PET-OMat-S (machine-learned potential) predicts that MnPd4Ti3 [P4/mmm] has a shear modulus (VRH average) of 36.05 GPa, an E_Hill of 100.4 GPa, a c11 of 184.2 GPa, a c12 of 144.7 GPa, a c13 of 138.9 GPa and a c33 of 190.2 GPa.

MACE-MPA-0 (machine-learned potential) predicts that Nb6AlSnC2 [Fm-3m] has a shear modulus (VRH average) of 58.85 GPa, an E_Hill of 159.2 GPa, a c11 of 282.4 GPa, a c12 of 129.1 GPa, a c44 of 49.25 GPa and a ν_VRH of 0.353.

PET-MAD-S 1.6 (machine-learned potential) gives LaRuSn [P4/nmm] a shear modulus (VRH average) of 29.24 GPa, an E_Hill of 75.56 GPa, a c11 of 109.8 GPa, a c12 of 80.18 GPa, a c13 of 26.91 GPa and a c33 of 83.14 GPa.

PET-OMAD-S (machine-learned potential) gives Al5InPd3Ru3 [Cmm2] a shear modulus (VRH average) of 80.62 GPa, an E_Hill of 209.4 GPa, a ν_VRH of 0.299, a polycrystalline P-wave velocity of 5.725 km s⁻¹, a speed of sound (shear waves, polycrystal) of 3.066 km s⁻¹ and a Debye temperature from elastic constants of 422.2 K.

PET-OMAD-S (machine-learned potential) predicts that Al12Cu2LaSr [I4/mmm] has a shear modulus (VRH average) of 34.52 GPa, an E_Hill of 88.67 GPa, a c11 of 110.0 GPa, a c12 of 32.68 GPa, a c13 of 55.06 GPa and a c33 of 116.9 GPa.

DFT-PBEsol gives Br6GaY [Fm-3m] a shear modulus (VRH average) of 16.67 GPa, an E_Hill of 43.11 GPa, a c11 of 80.69 GPa, a c12 of 11.83 GPa and a c44 of 9.77 GPa.

DFT (r2SCAN) predicts that YGa3Al2N6 [C222] has a shear modulus (VRH average) of 74.88 GPa, an E_Hill of 197.2 GPa, a ν_VRH of 0.317, a polycrystalline P-wave velocity of 7.470 km s⁻¹ and a speed of sound (shear waves, polycrystal) of 3.869 km s⁻¹.

DFT-PBEsol predicts that Bi2O6Ra [P-31m] has a shear modulus (VRH average) of 29.50 GPa, an E_Hill of 77.98 GPa, a c11 of 147.3 GPa, a c12 of 80.28 GPa and a c13 of 42.93 GPa.